{"formula": "tetragonal O₂Ta", "sg": "I4₁/a", "case": "vanadium at the Ta position, substitution level 1/8", "xc": "r2SCAN meta-GGA", "lattice parameter along the a axis [Å]": 9.650, "unit-cell parameter c [Å]": 5.993, "mean distance between the dopant and its 6 nearest neighbours [Å]": 2.106, "relative change in volume per atom [%]": -0.234}